Calculated properties

gas-phase dissociative ionization e⁻ + Fe(acac)2 → Fe(acac) + acac⁺ (rearranged) + 2 e⁻, acac: acetylacetonato by PBE0-D3(BJ)//ωB97X-D3(BJ) (remark: not checked against measurements; a ground state's spin is unsure) -> 0 K thermochemical limit for the reaction 13.16 eV
gas-phase dissociative electron attachment e⁻ + PMe2(NHtBu) → PMe(NHtBu)⁻ + CH3 by PBE0-D3(BJ)//ωB97X-D3(BJ) (remark: not checked against measurements) -> 0 K thermochemical limit for the reaction 2.48 eV
gas-phase electron-impact dissociative ionization e + B(O)H → BH⁺ + O + 2e by PBE0-D3(BJ)//ωB97X-D3(BJ) (remark: not checked against measurements) -> 0 K thermochemical limit for the reaction 19.14 eV
gas-phase ion-pair formation e⁻ + AlCl2(NMe2) → AlCl(NMe2)⁺ + Cl⁻ + e⁻ by CCSD(T)//ωB97X-D3(BJ) (remark: not checked against measurements) -> 0 K thermochemical limit for the reaction 8.68 eV
the gas-phase dissociative ionization e⁻ + MgCl(NEt2) → Mg(NEt2) + Cl⁺ + 2 e⁻ by PBE0-D3(BJ)//ωB97X-D3(BJ) (remark: not checked against measurements) -> 0 K thermochemical limit for the reaction 17.77 eV
the gas-phase dissociative ionization e⁻ + SiBr3I → SiBr2I + Br⁺ + 2 e⁻ by ωB97M-V//ωB97X-D3(BJ) (remark: not checked against measurements) -> 0 K thermochemical limit for the reaction 15.40 eV
the gas-phase dissociative electron attachment e⁻ + PCl2(SMe) → PCl(SMe)⁻ + Cl by PBE0-D3(BJ)//ωB97X-D3(BJ) (remark: not checked against measurements) -> 0 K thermochemical limit for the reaction 1.60 eV
gas-phase dissociative ionization e⁻ + Al(EtCp)Me → AlMe + EtCp⁺ + 2 e⁻ by ωB97M-V//ωB97X-D3(BJ) (remark: not checked against measurements; a ground state's spin is unsure) -> 0 K thermochemical limit for the reaction 9.78 eV
the gas-phase dissociative electron attachment e⁻ + CF3CN → CF2CN + F⁻, parent molecule: trifluoroacetonitrile by ωB97M-V//ωB97X-D3(BJ) (remark: not checked against measurements) -> 0 K thermochemical limit for the reaction 1.68 eV
gas-phase dissociative electron attachment e⁻ + CH2=CMeCOOMe → CH3OC(O)CCH2 + CH3⁻, parent molecule: methyl methacrylate by PBE0-D3(BJ)//ωB97X-D3(BJ) (remark: not checked against measurements) -> 0 K thermochemical limit for the reaction 4.31 eV
the gas-phase dissociative electron attachment e⁻ + GeF(NH2) → Ge(NH2)⁻ + F by PBE0-D3(BJ)//ωB97X-D3(BJ) (remark: not checked against measurements) -> 0 K thermochemical limit for the reaction 5.08 eV
gas-phase dissociative electron attachment e⁻ + RhCp(CO)(N2) → RhCp(N2)⁻ + CO by B2GP-PLYP-D3(BJ)//ωB97X-D3(BJ) (remark: not checked against measurements) -> 0 K thermochemical limit for the reaction 1.17 eV
gas-phase dissociative electron attachment e⁻ + CuCl(C2Me2) → CuCl⁻ + MeC≡CMe, C2Me2: 2-butyne by ωB97M-V//ωB97X-D3(BJ) (remark: not checked against measurements) -> 0 K thermochemical limit for the reaction 0.41 eV
dissociative electron attachment to gas-phase WCl2(NH2) producing WCl2⁻ and NH2 by PBE0-D3(BJ)//ωB97X-D3(BJ) (remark: not checked against measurements; a ground state's spin is unsure) -> 0 K thermochemical limit for the reaction 2.45 eV
the gas-phase dissociative electron attachment e⁻ + LaOF → LaO + F⁻ by r2SCAN-D4//ωB97X-D3(BJ) (remark: not checked against measurements) -> 0 K thermochemical limit for the reaction 2.91 eV
the gas-phase dissociative ionization e⁻ + TiCl4(NCMe) → TiCl3(NCMe) + Cl⁺ + 2 e⁻, NCMe: acetonitrile by PBE0-D3(BJ)//ωB97X-D3(BJ) (remark: not checked against measurements) -> 0 K thermochemical limit for the reaction 16.05 eV
gas-phase electron-impact dissociative ionization e + TaO2H → Ta(O)H⁺ + O + 2e by r2SCAN-D4//ωB97X-D3(BJ) (remark: not checked against measurements; a ground state's spin is unsure) -> 0 K thermochemical limit for the reaction 15.14 eV
gas-phase dissociative ionization e⁻ + SiMe2(NH2)2 → SiMe(NH2)2⁺ + CH3 + 2 e⁻ by B2GP-PLYP-D3(BJ)//ωB97X-D3(BJ) (remark: not checked against measurements) -> 0 K thermochemical limit for the reaction 9.24 eV
gas-phase reaction e + MoCl3Br → MoCl3 + Br⁺ + 2e by PBE0-D3(BJ)//ωB97X-D3(BJ) (remark: not checked against measurements) -> 0 K thermochemical limit for the reaction 14.60 eV
gas-phase dissociative electron attachment e⁻ + Al(NEt2) → Al⁻ + NEt2 by CCSD(T)//ωB97X-D3(BJ) (remark: not checked against measurements) -> 0 K thermochemical limit for the reaction 3.30 eV
the gas-phase dissociative ionization e⁻ + BH(NMe2) → B(NMe2)⁺ + H + 2 e⁻ by B2GP-PLYP-D3(BJ)//ωB97X-D3(BJ) (remark: not checked against measurements) -> 0 K thermochemical limit for the reaction 11.22 eV
the gas-phase dissociative ionization e⁻ + NHEt → NEt⁺ (rearranged) + H + 2 e⁻, parent molecule: ethylaminyl radical by B2GP-PLYP-D3(BJ)//ωB97X-D3(BJ) (remark: not checked against measurements) -> 0 K thermochemical limit for the reaction 10.46 eV
gas-phase dissociative electron attachment e⁻ + InMe2Cl → InMe2⁻ + Cl by PBE0-D3(BJ)//ωB97X-D3(BJ) (remark: not checked against measurements) -> 0 K thermochemical limit for the reaction 3.12 eV
gas-phase reaction e + RuF2(CO)2 → RuF(CO)2 + F⁺ + 2e by CCSD(T)//ωB97X-D3(BJ) (remark: not checked against measurements; a ground state's spin is unsure) -> 0 K thermochemical limit for the reaction 20.63 eV
the gas-phase dissociative electron attachment e⁻ + CO2 → CO + O⁻ by B2GP-PLYP-D3(BJ)//ωB97X-D3(BJ) (remark: not checked against measurements) -> 0 K thermochemical limit for the reaction 4.11 eV
gas-phase reaction e + RuHF2 → RuHF + F⁺ + 2e by r2SCAN-D4//ωB97X-D3(BJ) (remark: not checked against measurements; a ground state's spin is unsure) -> 0 K thermochemical limit for the reaction 22.58 eV
electron-impact ion-pair formation from gas-phase MgCl(NCO) yielding MgCl⁺ and NCO⁻ by r2SCAN-D4//ωB97X-D3(BJ) (remark: not checked against measurements) -> 0 K thermochemical limit for the reaction 8.99 eV
dissociative attachment of an electron to an isolated Ga(OH) molecule yielding OH⁻ and atomic Ga by ωB97M-V//ωB97X-D3(BJ) (remark: not checked against measurements) -> 0 K thermochemical limit for the reaction 2.95 eV
reaction Mo(CO)(PH3)(g) + e⁻ → Mo(CO)⁻(g) + PH3⁺(g) + e⁻ by r2SCAN-D4//ωB97X-D3(BJ) (remark: not checked against measurements; a ground state's spin is unsure; the neutral has a lower form) -> 0 K thermochemical limit for the reaction 10.06 eV
the gas-phase dissociative electron attachment e⁻ + Te(tBu) → Te⁻ + tBu by r2SCAN-D4//ωB97X-D3(BJ) (remark: not checked against measurements) -> 0 K thermochemical limit for the reaction -0.13 eV
gas-phase reaction e + SbH2Br → SbHBr + H⁺ + 2e by r2SCAN-D4//ωB97X-D3(BJ) (remark: not checked against measurements) -> 0 K thermochemical limit for the reaction 16.21 eV
F⁻ + C2F3⁺ ion-pair channel of gas-phase C2F4 under electron impact, parent molecule: tetrafluoroethylene by B2GP-PLYP-D3(BJ)//ωB97X-D3(BJ) (remark: not checked against measurements; a ground state's spin is unsure) -> 0 K thermochemical limit for the reaction 11.95 eV